We ran r2SCAN+rVV10 on a freestanding HfO₂ membrane with (110) faces and 6 cation layers, derived from the tetragonal P42/nmc polymorph (indexed with a = 3.6 Å, b = 3.6 Å, c = 5.2 Å, clean slab biaxially strained by +3%, symmetry fixed) (remark: not checked against measurements; keeps its phase only while its symmetry is held; the k-mesh can miss a band edge) and found that its ionisation energy (mean of both faces) is 7.09 eV, its electron affinity (mean of both faces) is 3.45 eV and its computed band gap (counting any surface states) is 3.64 eV. When a Pca2_1 Hf₀.₅Zr₀.₅O₂ (011) slab in vacuum (8 cation layers) (polar axis c, Hf and Zr in alternate planes, at -1.5% biaxial strain, bare, faces named by its polarization as cut) is calculated with HSE06 on r2SCAN+rVV10 geometries (remark: not checked against measurements; the film left that phase as it relaxed, and what it became depends on the search; the k-mesh can miss a band edge), the ionisation energy (polarization's positive face) is 6.76 eV, the ionisation energy (polarization's negative face) is 6.76 eV, the electron affinity (polarization's positive face) is 1.62 eV, the electron affinity (polarization's negative face) is 1.62 eV and the computed band gap (counting any surface states) is 5.14 eV. When a free-standing (010) slab of monoclinic (P21/c) ZrO₂ with 6 cation layers (NH-for-O exchange at a coverage of 2 per 27 Å² on each surface) is calculated with one-shot HSE06 on r2SCAN+rVV10 orbitals and geometries (remark: not checked against measurements; sensitive to the arrangement of H; the k-mesh can miss a band edge), the ionisation energy (mean of both faces) is 6.58 eV, the electron affinity (mean of both faces) is 1.56 eV and the computed band gap (counting any surface states) is 5.03 eV. We ran one-shot HSE06 on r2SCAN+rVV10 orbitals and geometries on an unsupported (001) thin film of brookite-phase TiO₂ with 6 cation layers (top and bottom surfaces each with 7 H₂O added per 50 Å², Miller indices of the 9.2 × 5.4 × 5.1 Å cell) (remark: this method missed its lab check; some molecules are loosely bound and turn easily; sensitive to the arrangement of H; the k-mesh can miss a band edge) and found that its ionisation energy (from the bulk band edge, mean of both faces) is 7.54 eV. We ran one-shot HSE06 on r2SCAN+rVV10 orbitals and geometries on a free-standing α-Al₂O₃(10-10) thin film (corundum, R-3c, 6 cation layers) (indices based on a 4.8 × 4.8 × 13.0 Å unit cell, bare surfaces) (remark: not checked against measurements; the k-mesh can miss a band edge) and found that its ionisation energy (mean of both faces) is 7.74 eV, its electron affinity (mean of both faces) is 2.75 eV and its computed band gap (counting any surface states) is 5.00 eV. We ran one-shot HSE06 on r2SCAN+rVV10 orbitals and geometries on a freestanding HfO₂ membrane with (101) faces and 6 cation layers, derived from the tetragonal P42/nmc polymorph (hkl for a 3.6 × 3.6 × 5.2 Å cell, adsorbate-free, 2 Hf → Al substitution + 1 O vacancy per 45 Å² cell, Al in cation layer 1 from the surface) (remark: not checked against measurements; the doped film is only metastable; the k-mesh can miss a band edge) and found that its ionisation energy (face near the dopants) is 8.04 eV, its ionisation energy (far face) is 7.90 eV, its electron affinity (face near the dopants) is 2.08 eV, its electron affinity (far face) is 1.95 eV and its computed band gap (counting any surface states) is 5.95 eV. When free-standing GeO₂ in the rutile structure (P42/mnm, (110) slab, thickness = 4 cation layers) (adsorbate-free) is calculated with r2SCAN+rVV10 (remark: not checked against measurements; the k-mesh can miss a band edge), the ionisation energy (mean of both faces) is 8.28 eV, the electron affinity (mean of both faces) is 6.08 eV and the computed band gap (counting any surface states) is 2.20 eV. We ran HSE06 on r2SCAN+rVV10 geometries on an unsupported (100) thin film of fluorite-structured CeO₂ (Fm-3m) with 6 cation layers (H₂O coverage of 4 per 29 Å² on each side) (remark: this method missed its lab check; some molecules are loosely bound and turn easily; sensitive to the arrangement of H; the k-mesh can miss a band edge) and found that its ionisation energy (from the bulk band edge, mean of both faces) is 8.08 eV.